With B2GP-PLYP-D3(BJ)//ωB97X-D3(BJ), we obtain for gaseous InMe2(hfac) (name: (hexafluoroacetylacetonato)dimethylindium) (remark: not checked against measurements) an IE_v of 9.57 eV, an adiabatic ionization energy of 8.79 eV, a VEA of 0.97 eV, an adiabatic electron affinity (EA_a) of 1.63 eV and a vertical detachment energy (VDE) of the anion of 2.15 eV.
Calculations on gaseous Nb(NtBu)Cl (name: (tert-butylimido)chloroniobium) with B2GP-PLYP-D3(BJ)//ωB97X-D3(BJ) (remark: not checked against measurements) yield an IE_v of 6.94 eV, an adiabatic ionization energy of 6.69 eV and a VEA of 0.93 eV.
With CCSD(T)//ωB97X-D3(BJ), we obtain for gaseous LuF (name: lutetium monofluoride) (remark: not checked against measurements) an IE_v of 7.15 eV and an adiabatic ionization energy of 7.14 eV.
With PBE0-D3(BJ)//ωB97X-D3(BJ), we obtain for gaseous PtBr (name: platinum monobromide) (remark: not checked against measurements; includes a large, rough spin-orbit shift) an IE_v of 9.23 eV, a VEA of 2.16 eV, an adiabatic electron affinity (EA_a) of 2.16 eV and a vertical detachment energy (VDE) of the anion of 2.16 eV.
With CCSD(T)//ωB97X-D3(BJ), we obtain for gaseous BI2 (name: boron diiodide) (remark: not checked against measurements) an IE_v of 7.74 eV, an adiabatic electron affinity (EA_a) of 1.96 eV and a vertical detachment energy (VDE) of the anion of 2.69 eV.
Calculations on gaseous RhF(CO)3 (name: tricarbonylfluororhodium) with CCSD(T)//ωB97X-D3(BJ) (remark: not checked against measurements) yield an IE_v of 9.33 eV, an adiabatic ionization energy of 9.16 eV, a VEA of 0.82 eV, an adiabatic electron affinity (EA_a) of 1.25 eV and a vertical detachment energy (VDE) of the anion of 1.98 eV.
Calculations on gaseous TiF (name: titanium monofluoride) with ωB97M-V//ωB97X-D3(BJ) yield an IE_v of 6.87 eV.
Calculations on gaseous ZnEt(OEt) (name: ethoxo(ethyl)zinc) with r2SCAN-D4//ωB97X-D3(BJ) (remark: not checked against measurements) yield an IE_v of 8.82 eV and an adiabatic ionization energy of 8.61 eV.
Calculations on gaseous TiMeF3 (name: trifluoro(methyl)titanium) with r2SCAN-D4//ωB97X-D3(BJ) (remark: not checked against measurements) yield an IE_v of 10.91 eV, an adiabatic ionization energy of 10.02 eV, a VEA of 0.31 eV, an adiabatic electron affinity (EA_a) of 0.86 eV and a vertical detachment energy (VDE) of the anion of 1.52 eV.
With PBE0-D3(BJ)//ωB97X-D3(BJ), we obtain for gaseous Si(NMe2)2(NEtMe) (name: bis(dimethylamido)(ethylmethylamido)silicon) (remark: not checked against measurements) an IE_v of 6.14 eV, an adiabatic ionization energy of 4.93 eV, a VEA of -0.01 eV, an adiabatic electron affinity (EA_a) of 0.92 eV and a vertical detachment energy (VDE) of the anion of 1.66 eV.
Calculations on gaseous IrH(PF3)2 (name: hydridobis(trifluorophosphine)iridium) with r2SCAN-D4//ωB97X-D3(BJ) (remark: not checked against measurements) yield an IE_v of 8.90 eV, an adiabatic ionization energy of 8.01 eV, a VEA of 1.50 eV, an adiabatic electron affinity (EA_a) of 2.23 eV and a vertical detachment energy (VDE) of the anion of 2.74 eV.
With ωB97M-V//ωB97X-D3(BJ), we obtain for gaseous Ru(chd) (name: (1,3-cyclohexadiene)ruthenium) (remark: not checked against measurements) an IE_v of 6.23 eV, an adiabatic ionization energy of 6.06 eV, a VEA of 0.23 eV, an adiabatic electron affinity (EA_a) of 0.28 eV and a vertical detachment energy (VDE) of the anion of 0.24 eV.